Simulation summary

- V3Ni2 (space group Fmmm, no. 69): r²SCAN (remark: doubtful: two programs disagree under PBEsol) a 3.359 Å
- Sr3Ta2O7 (space group I4/mmm, no. 139), vanadium replacing tantalum, sublattice concentration 1/4: r²SCAN a 4.007 Å, c 20.61 Å, mean dopant–neighbour distance over the 6 closest atoms 2.053 Å, relative variation of the volume per atom -1.083 %
- Mg3IrZn8 (space group P3m1), neutral Zn-on-Mg antisite (next to 1 Ir, 3 Mg and 12 Zn), 36-atom cell: HSE density of states within about 0.4 eV of the Fermi energy 0.229 states/eV per atom
- (10-10)-oriented AuInBi surface (space group P63mc, no. 186), slab thickness = 7.8 Å: GGA-PBEsol density of states within about 0.2 eV of the Fermi energy 0.446 states/eV per atom
- (100)-oriented Ta5Mo4 surface (space group I4/mmm, no. 139), slab thickness = 9.6 Å: r²SCAN electron work function 4.01 eV
- (010)-oriented Ga2AlP2Sb surface (space group Cm, no. 8), slab thickness = 4.0 Å: HSE surface energy per unit area 0.56 J m⁻²
- MgCd4S3Se2 (space group Cm, no. 8), mercury replacing cadmium (Hg_Cd) (site 4 of 4), sublattice concentration 1/16: SevenNet-l3i5 (machine-learned potential) substitutional energy 1.01 eV
- (010)-oriented Zr2Ti2C3 surface (space group C2/m, no. 12), slab thickness = 4.8 Å: GGA-PBEsol surface energy per unit area 3.12 J m⁻²
- CdHgZn2Te4 (space group P-4m2, no. 115): HSE heat of formation -0.52 eV per atom
- Zr2O2TeS (space group Imma, no. 74): HSE06+D3 average volume per atom 18.5 Å^3/atom
- Hf2Zr2SeS3Te4 (space group Cm, no. 8): rev-vdW-DF2 heat of formation -1.20 eV per atom
- VSe (space group P63/mmc), Rh substituting for V, 1 in 18: HSE (remark: not the ground state) net magnetic moment of the simulation cell (spin only) 52 μ_B, highest spin moment of any atom 2.651 μ_B
- In2PAs (space group Cm, no. 8), neutral phosphorus vacancy (V_P) (site 2 of 4), supercell size: 32 atoms, reference: pure elements: PET-OMAD-S (machine-learned potential) formation energy E_f 2.10 eV
- perovskite RbUO<sub>3</sub>, potassium-for-rubidium substitution, substitution level 1/8: Hartree-Fock net magnetic moment of the simulation cell (spin only) 8 μ_B, highest spin moment of any atom 0.906 μ_B
- (010)-oriented Ga3NPSb surface (space group Cm, no. 8), slab thickness = 5.6 Å: DFT-LDA ionization potential 5.23 eV
- MgVO3 (space group Cmcm), (010) surface, 20.3 Å film: HSE12s (remark: doubtful: it includes the strain energy of another functional's geometry) surface energy per unit area 0.84 J m⁻²
- (110)-oriented RuIr3 surface (space group P4/mmm, no. 123), slab thickness = 5.7 Å: PET-OMat-S (machine-learned potential) surface energy per unit area 3.05 J m⁻²
- SnBiTe3 (space group P-31m): r2SCAN+rVV10 heat of formation -0.20 eV per atom
- (110)-oriented Mg2CdN2 surface (space group I4/mmm, no. 139), slab thickness = 8.8 Å: PET-OMAD-S (machine-learned potential) surface energy per unit area 0.65 J m⁻²
- MgMnTe2 (space group P-4m2, no. 115): CAM-B3LYP (remark: not the ground state) computed bandgap energy 4.78 eV
- Li2RaSnSe4 (space group I-42m), (100) surface, 3.6 Å film: r²SCAN E_vac − E_CBM 3.65 eV
- (001)-oriented BaAgI3 surface (space group C2/m, no. 12), slab thickness = 5.1 Å: HSE E_vac − E_CBM 2.50 eV
- LaZnAl (space group P4/nmm, no. 129), gallium replacing aluminum (Ga_Al), sublattice concentration 1/8: r2SCAN+SOC density of states within about 0.4 eV of the Fermi energy 0.690 states/eV per atom
- cadmium metastannate (space group P21/m, no. 11), bismuth replacing tin (Bi_Sn), sublattice concentration 1/6: GGA-PBEsol computed largest eigenvalue gap in the neighborhood of the Fermi level 0.829 eV, computed HOMO-LUMO gap 0.000 eV [lab value: undoped CdSnO3 (perovskite): band gap 3.0 eV]